DFT results

Compound; Symmetry; Case; Functional; Remark; Result
In₆YLa₅(010) surface; Immm; film thickness 7.7 Å; MS-PBEl; -; density of states within about 0.2 eV of the Fermi level 0.847 states/eV per atom
Bi₂Sb₂STe₅; P2/m; -; TASK; -; mean electron effective mass 0.14 electron masses
WRuO₅(100) surface; Pmma; film thickness 9.6 Å; mBEEF; -; density of states within about 0.2 eV of the Fermi level 0.326 states/eV per atom
InAu₂AgSb₂; P-4m2; Pb(Ag) defect, 1 out of 4; r²SCAN+SOC; doubtful: it includes the strain energy of another functional's geometry; substitution energy 0.2 eV
K₂CsBr₃(010) surface; Immm; film thickness 6.9 Å; r2SCAN meta-GGA; -; electron affinity 1.0 eV
Ga4N2PAs; Cm; (010) surface, 7.1 Å film; r²SCAN+D4; -; electron affinity 4.2 eV
In₂GeSTe₂; I4mm; Br(S) defect, 1 out of 5; SevenNet-l3i5 (machine-learned potential); -; substitution energy -0.5 eV
Ti4ZnInN2; P-6m2; -; DFT (PBEsol); -; density of states within about 0.4 eV of the Fermi level 0.470 states/eV per atom
Ga₈RhSc₂; Cmmm; V(Ga) (q = 0) defect (site 3 of 3), periodic cell with 33 atoms; r2SCAN meta-GGA; -; density of states within about 0.4 eV of the Fermi level 0.331 states/eV per atom
In4N3P; P3m1; neutral In vacancy (site 2 of 4), 32-atom cell; DFT (PBEsol); -; density of states within about 0.4 eV of the Fermi level 0.243 states/eV per atom
dihafnium silicide; I4/mcm; Pb(Hf) defect, 1 out of 16; OFR2; -; density of states within about 0.4 eV of the Fermi level 0.474 states/eV per atom
W₃Ta₅; R32; -; HSE12s; -; density of states within about 0.4 eV of the Fermi level 0.751 states/eV per atom